DFT results

r²SCAN gives CoCuSn [I4mm] (at 8 GPa) a density of states N(E) averaged over approximately EF ± 0.2 eV of 0.559 states/eV per atom, a mean Fermi speed of 4.261 10⁵ m/s, a degree of spin polarisation around EF of -33.60 % and a maximum local spin moment of 0.932 μ_B.
PBEsol+SOC predicts that NbSnO₄ [Cmmm] has a density of states N(E) averaged over approximately EF ± 0.2 eV of 0.283 states/eV per atom.
r²SCAN gives Ba₂HfBiO₆ [P1̄] (biaxially strained by -2.4% in the (010) plane) a density of states N(E) averaged over approximately EF ± 0.2 eV of 0.238 states/eV per atom and a direction-averaged in-plane stress σip (positive for tension) of -5.895 GPa.
r²SCAN gives MgTi₂TaO₆ [R3] (biaxially strained by +1.6% in the (0001) plane) (remark: doubtful: the average over energy may be far from the value at the Fermi level itself, and can even change the other way) a density of states N(E) averaged over approximately EF ± 0.2 eV of 0.434 states/eV per atom.
LDA gives LaOs₂Hg₂C [P4/mmm] (at the lattice parameters of LaOs₂Zn₂C) a density of states N(E) averaged over approximately EF ± 0.2 eV of 0.479 states/eV per atom.
LDA gives Pt5Cd [Cmmm] a density of states N(E) averaged over approximately EF ± 0.2 eV of 0.973 states/eV per atom.
mBEEF gives WNb2S4Se2 [P3m1] a density of states N(E) averaged over approximately EF ± 0.2 eV of 0.668 states/eV per atom.
rev-vdW-DF2 predicts that Nb₃Mo₂Cu [P4/mmm] has a density of states N(E) averaged over approximately EF ± 0.2 eV of 0.855 states/eV per atom.
SCAN+rVV10 gives KCd₂Hg₂As₃ [R3̄m] a density of states N(E) averaged over approximately EF ± 0.2 eV of 0.051 states/eV per atom.
GGA-PBEsol predicts that Eu2PBr [R-3m] (+1% uniaxial strain along [11-20]) (remark: doubtful: the average over energy may be far from the value at the Fermi level itself, and can even change the other way) has a density of states N(E) averaged over approximately EF ± 0.2 eV of 2.585 states/eV per atom.
LDA predicts that Mo2TiSe6 [P-31m] has a density of states N(E) averaged over approximately EF ± 0.2 eV of 0.488 states/eV per atom.
r²SCAN predicts that Sr₃Al₂SnGe [Imm2] has a density of states N(E) averaged over approximately EF ± 0.2 eV of 0.262 states/eV per atom.
GGA-PBEsol gives SrMg₂Li₆ [Immm] a density of states N(E) averaged over approximately EF ± 0.2 eV of 0.620 states/eV per atom.
optPBE-vdW predicts that Zr₆NiSe₂ [P6̄2m] has a density of states N(E) averaged over approximately EF ± 0.2 eV of 0.654 states/eV per atom.
rev-vdW-DF2 predicts that Fe₃In [P6₃/mmc] (120° spin structure) has a density of states N(E) averaged over approximately EF ± 0.2 eV of 1.464 states/eV per atom, a maximum local spin moment of 1.999 μ_B and an energy relative to the FM-initialized state of 275.5 meV per Fe atom.
r²SCAN predicts that Fe7Pb [I4/mmm] has a density of states N(E) averaged over approximately EF ± 0.2 eV of 0.532 states/eV per atom, a degree of spin polarisation around EF of -33.78 % and a maximum local spin moment of 2.692 μ_B.
GGA-PBEsol gives Rb2AgNiF6 [Fm-3m] a density of states N(E) averaged over approximately EF ± 0.2 eV of 0.169 states/eV per atom, a degree of spin polarisation around EF of 99.93 % and a maximum local spin moment of 0.949 μ_B.
LDA gives TiMo₂S₆ [Cm] a density of states N(E) averaged over approximately EF ± 0.2 eV of 0.364 states/eV per atom.
r²SCAN gives NiCu₇ [I4/mmm] a density of states N(E) averaged over approximately EF ± 0.2 eV of 0.369 states/eV per atom, a G_VRH of 62.10 GPa, a VRH Young's modulus of 166.2 GPa, an elastic modulus C11 of 215.7 GPa, an elastic modulus C12 of 144.7 GPa and an elastic modulus C13 of 152.6 GPa.
GGA-PBEsol gives ordered MgCuP₀.₅As₀.₅ [P6̄m2] a density of states N(E) averaged over approximately EF ± 0.2 eV of 0.112 states/eV per atom.
GGA-PBEsol predicts that Fe3CoN4 [P-43m] (+1.5% biaxial strain in the (001) plane) has a density of states N(E) averaged over approximately EF ± 0.2 eV of 0.545 states/eV per atom, an E_strain of 3.587 meV atom⁻¹ and a direction-averaged in-plane stress σip (positive for tension) of 4.219 GPa.
r²SCAN gives LiS₈ [Cm] (pressurized to 3 GPa) a density of states N(E) averaged over approximately EF ± 0.2 eV of 0.191 states/eV per atom.
LDA+U gives CeRu₂Si₂ [I4/mmm] a density of states N(E) averaged over approximately EF ± 0.2 eV of 1.145 states/eV per atom and a maximum local spin moment of 0.000 μ_B.
GGA-PBEsol gives FeRh₄AuGa₂ [P4/mmm] (biaxially strained by +3% in the (001) plane) a density of states N(E) averaged over approximately EF ± 0.2 eV of 0.634 states/eV per atom, a degree of spin polarisation around EF of -23.80 %, a maximum local spin moment of 3.143 μ_B, an E_MAE (easy axis > 0) of -0.018 meV atom⁻¹, a MAE per unit volume (positive for easy-axis anisotropy) of -0.203 MJ/m³ and an orbital magnetic moment of the most magnetic element of 0.060 μ_B.